F-43m InP host with yttrium incorporated at 3.12% of the indium lattice positions (6.1×10²⁰ cm⁻³), periodic doping, neutral charge state, lattice vectors held at pristine r2SCAN+rVV10 values, SOC off
functional: LAK on r2SCAN geometries
remark: not checked against measurements
VBM shift upon doping, with host-core alignment: -0.058 eV
Bloch spectral weight of the VB edge: 97 %
projection of the VBM state onto Y: 1.9 %
shift of the conduction band minimum on doping, referenced to the host atomic cores: 0.048 eV
unfolded spectral weight of the conduction band minimum: 95 %
Y character at the bottom of the conduction band: 0.2 %

Si3N4 (amorphous, surface NH2: 4.3 nm⁻², surface NH: 4.3 nm⁻²), etch step (*N)2(*NH)Si(NH2) + HF(g) → (*N)(*NH)SiF(NH2) + *NH (HF breaking the Si-N back bond (to *N), with a neighbouring group of the surface as the proton's relay), scission of the 1.85 Å bond at the Si with starting Si-N bonds of 1.71, 1.71, 1.81 and 1.85 Å, in-plane cell area 1.16 nm²
functional: rev-vdW-DF2//r2SCAN+rVV10
remark: not checked against measurements; one patch of a glass that a learned potential made; one site of one small amorphous model; the surface is metastable, as it has a lower form
energy of reaction from isolated reactants to product at the most favorable site sampled: -1.97 eV

amorphous In-Zn oxide (In:Zn = 1:3), O atom (bonded to 4 Zn; 3.97 Å from the defect) at interstitial H (charge +1; as a hydroxyl; nearest metals Zn at 2.3 Å, Zn at 2.4 Å, Zn at 2.5 Å, Zn at 2.8 Å and In at 3.3 Å)
functional: HSE06 on r2SCAN geometries
remark: such values missed their lab check; a learned potential made the glass; includes a lasting rearrangement of the glass
¹⁷O QCC (C_Q): 2.57 MHz

reactant complex of the gas-phase oxidative addition Ir(acac)(CO) + GeH4 → IrH(GeH3)(acac)(CO), singlet; acac: acetylacetonate
functional: PW6B95-D3(BJ)//ωB97X-D3(BJ)
remark: not checked against measurements
H_rel (298 K, separated reactants as zero): -10.9 kJ mol⁻¹

amorphous indium gallium zinc oxide with an atomic ratio of In:Ga:Zn = 5:1:3, Ga atom (bonded to 4 O; 3.00 Å from the defect) at an O vacancy holding one H (charge -1; as H on metal; the missing O was bonded to 4 In; nearest metals In at 1.7 Å, In at 1.8 Å, In at 2.2 Å, In at 2.4 Å and Zn at 3.2 Å)
functional: r2SCAN meta-GGA
remark: not checked against measurements; a learned potential made the glass; it may ionize in a larger cell; metals trap two of the electrons, and in HSE06 such forms are almost never as stable as charge +1; without the cell's charged background, about 0.2 eV higher per unit of positive charge; with the core hole its sign may differ
Ga 1s BE shift (initial state only) vs. mean Ga BE of the defect-free film: -0.45 eV
defect-induced initial-state shift in the Ga 1s binding energy of the same atom: 0.08 eV

wurtzite GaN in P63mc, Ca on Ga's site, charge +1, spin 1, about Cs symmetry, nucleus: Ga with 4 N at 1.91 to 1.98 Å, 1.98 Å from the atom with the most spin, mean of 2 alike
functional: HSE06 hybrid DFT
remark: the isotropic part lacks core polarization
gallium-69 contact hyperfine constant: -42.9 MHz
⁶⁹Ga anisotropic hyperfine parameter b (A∥ = a + 2b): 0.93 MHz

fluorinated monoclinic HfO2(-111), with 18.3 F per nm², surface F atom (bonded to Hf; 0.5 Å below the adsorbate-free surface's top heavy atom) beside intact adsorbed HNMe2, coverage 0.76 per nm²
functional: HSE06 ΔSCF on r2SCAN+rVV10 geometries
remark: its lab check passed, but had no case like this; the surface is metastable, as it has a lower form; a bond of the surface opens
EB(F 1s) (adsorbate-free surface E_vac = 0, calibrated to one experimental line): 691.15 eV

amorphous ternary oxide containing indium and gallium in a mole ratio of 1 to 1, Ga atom (bonded to 5 O at 1.91 to 2.03 Å), pristine, quenched model 8
functional: LAK on r2SCAN geometries
remark: such values missed their lab check; a learned potential made the glass
⁷¹Ga C_Q: 24.0 MHz

α-cristobalite SiO2(101) surface with 4.9 single silanol groups per nm², band of the O-H stretch of weakly hydrogen-bonded OH bonded to Si (the higher in wavenumber of 2 such; 2 modes per cell) at the reacting site before the step O-SiMe3* + Si2Cl6 → O-Si(SiCl3)Cl2* + SiMe3Cl (earlier: SiMe3(NMe2) binds at O-H and loses NMe2 as HNMe2; SiCl3 = trichlorosilyl), 1.6 nm² supercell
functional: r2SCAN+rVV10
remark: such values missed their lab check in r2SCAN+rVV10; rough for a hydrogen-bonded group
0→1 transition wavenumber (Morse oscillator estimate): 3557 cm^-1

intermediate minimum on the potential energy surface for the gas-phase ligand exchange YCl3 + AlI3 → YCl2I + AlClI2, spin singlet, original and newly formed bonds coexisting
functional: ωB97X-D3(BJ)
Al-Cl internuclear distance for the bond formed in going from reactants to products: 2.17 Å
Mayer bond index of the Al-Cl bond that the reaction creates: 0.94

Pt in Fm-3m, self-supporting film (orientation (111), thickness 1.13 nm), 5-atomic-layer slab, ordered H adsorption on the top side at a coverage of 7.5 × 10¹⁴ atoms/cm², conduction along [10-1] at 300 K
functional: RPBE on rescaled PBEsol geometries
remark: not checked against measurements
conductance per unit width in the ballistic limit: 23.6 G₀/nm
ballistic electrical conductance divided by cross-section area: 1.59 ×10¹⁵ S/m²
Sharvin conductance per unit area relative to the bulk value: 0.789
conductivity normalised by its bulk value at the same constant τ: 0.510
G_bal/G_bal,clean along the same crystal direction: 0.858

amorphous InGaZnO4, In atom (bonded to 5 O; to 6 O without the defect; 2.66 Å from the defect) at an O vacancy (charge +2; the missing O was bonded to 2 In and 2 Ga; nearest metals In at 2.2 Å, Ga at 2.3 Å, Ga at 2.4 Å, In at 2.7 Å and Ga at 3.3 Å)
functional: r2SCAN meta-GGA
remark: not checked against measurements; a learned potential made the glass; without the cell's charged background, about 0.2 eV higher per unit of positive charge; with the core hole its sign may differ
In 1s BE shift (initial state only) vs. mean In BE of the defect-free film: 0.35 eV
defect-induced initial-state shift in the In 1s binding energy of the same atom: 0.38 eV